* amorphous HfO2 and amorphous SiO2 between TiN(001) electrodes with 1.7 more O per nm², Ti atom (bonded to 5 N at 2.05 to 2.13 Å; 2.2 Å from the defect's centre; 4.2 Å into the electrode from the electrode's outer plane against the amorphous HfO2) at an N vacancy (4.2 Å into the electrode from the electrode's outer plane against the amorphous HfO2) in a stack: r2SCAN (remark: one small model of the interface; the stack has a lower, rebuilt form) Ti Bader charge (ground state) 1.57 e
* Pd$_{2}$Si (palladium silicide) [P$\bar{6}$2m], Ti diffusing interstitially: r2SCAN net Bader charge of the Ti atom in the transition state 1.46 e, Ti magnetic moment at the saddle point 0 μ_B, relaxation volume ΔV$_{rel}$ at the transition state 28.2 Å3, minimum Ti-Pd distance at the transition state 2.35 Å, minimum Ti-Si distance at the transition state 2.48 Å
* AlSc [Pm$\bar{3}$m], Ti diffusing by the vacancy mechanism, on Al's site, paired with a vacancy of Al: r2SCAN Bader charge of Ti in the lowest-energy configuration 0.17 e, μ(Ti) in the lowest-energy state 1.70 μ_B, relaxation volume Ω$_{rel}$ of the lowest-energy state 3.0 Å3, minimum Ti-Sc distance in the ground state 2.93 Å, minimum Ti-Al distance in the ground state 3.26 Å